## 2H-molybdenum(IV) selenide, light: lamp, lifetime: 1, gap: G0W0, bands: semilocal
G0W0 from r2SCAN, with r2SCAN's spin-orbit correction results
calculated bandgap of the PV cell absorber: 1.26 eV
expt.: band gap = 1.1 eV (indirect)

## InV2O5 (Cmcm)
r2SCAN+U results
volume: 12.1 Å3/atom